Simulation summary

Hf3ZrTi2N6 (space group P1, triclinic), neutral Ti monovacancy (V_Ti) (site 1 of 2), 36 atoms per supercell by r2SCAN → mean density of states in a window of roughly ±0.4 eV centred on EF 0.286 states/eV per atom
CoCrO4 (space group Cmcm, orthorhombic) by PBEsol → net magnetization 0.1 μB per atom
CrRh2 (space group P63/mmc, hexagonal) by GAM (remark: doubtful: it includes the strain energy of another functional's geometry) → enthalpy of formation 0.0 eV per atom
Ti3Mo2Si3 (space group Amm2, orthorhombic), neutral Si monovacancy (V_Si) (site 3 of 4), 32 atoms per supercell by LDA → mean density of states in a window of roughly ±0.4 eV centred on EF 0.794 states/eV per atom
Sb7As (space group Fmm2, orthorhombic) by rev-vdW-DF2 (remark: doubtful: the cell and its end members may not have kept one structure) → mixing enthalpy (reference states: Sb and As, both in space group Imma) 9.159 meV/atom
Y6As2PS3 (space group P-1), Br substituting for S (site 2 of 2), 1 in 9 by r2SCAN → substitution energy 2.1 eV
Li2CdSiTe2Se2 (space group C2) by HSE06 → B0 33 GPa
Nb2Ru3In (space group P4/mmm), (110) surface, 6.7 Å film by HISS → theoretical band-gap energy 0.0 eV
SrMgPt2Sn (space group I-4m2), (100) surface, 6.5 Å film by HSE06 → mean density of states in a window of roughly ±0.2 eV centred on EF 0.410 states/eV per atom
TaMo2Se6 (space group Cm) by r2SCAN+rVV10 (remark: doubtful: it includes the strain energy of another functional's geometry) → enthalpy of formation -0.8 eV per atom
Ca2LaBiO6 (space group R-3), (11-20) surface, 6.0 Å film by HSE06 → conduction band minimum below the vacuum level 3.6 eV
MnIr2Ga4 (space group C2/m, monoclinic) by HSE06 → net magnetization 0.5 μB per atom
Rh3Ga2Al2(0001) surface (space group R-3m, rhombohedral), t_film = 20.2 Å by PBEsol → mean density of states in a window of roughly ±0.2 eV centred on EF 0.487 states/eV per atom
MgIn3Sn2, (010) surface slab, roughly 14 angstroms thick, using the ordered phase's crystallographic axes, outermost tin atoms replaced by gallium by TM (remark: doubtful) → mean density of states in a window of roughly ±0.2 eV centred on EF 0.496 states/eV per atom
Zr2Sn (space group Pnma) by r2SCAN → length of lattice vector a 6.002 angstrom, b-axis length 4.841 angstrom, c 9.225 angstrom, theoretical density 7.462 g/cm3, average nearest-neighbor distance 3.007 angstrom, shortest interatomic contact 3.003 angstrom
V2CGe (space group P63/mmc) by PET-MAD-S 1.6 (machine-learned potential) → volume per atom 12 Å³/atom
Ru2CoCu (space group P-6m2, hexagonal) by PET-OMat-S (machine-learned potential) → lowest zone-center optical phonon frequency (negative if imaginary) 99.91 cm-1
Y3ScPt12 (space group P4/mmm, tetragonal) by r2SCAN → mean density of states in a window of roughly ±0.4 eV centred on EF 0.622 states/eV per atom
Mg3S2Se(010) surface (space group Immm, orthorhombic), t_film = 7.9 Å by PBEsol → E_surf 0.5 J m-2
V4HfTiO10 (space group Amm2), S substituting for O (next to 1 Hf and 2 V), 1 in 30 by PBEsol → substitution energy 3.6 eV
Ba3W2O9 (space group R-3c, rhombohedral) by LDA (remark: doubtful: it includes the strain energy of another functional's geometry) → enthalpy of formation -3.0 eV per atom
Nb3Ir5 (space group Amm2, orthorhombic) by HSE06 → enthalpy of formation -0.7 eV per atom
Nb8Pt, (110) surface slab, thickness ≈ 14 Å, Mo substituted for the outermost Nb by HSE06 → mean density of states in a window of roughly ±0.2 eV centred on EF 0.749 states/eV per atom
Ag2RuBr6 (space group R-3, rhombohedral) by HSE06+D3(BJ) (remark: doubtful: it includes the strain energy of another functional's geometry) → enthalpy of formation -0.6 eV per atom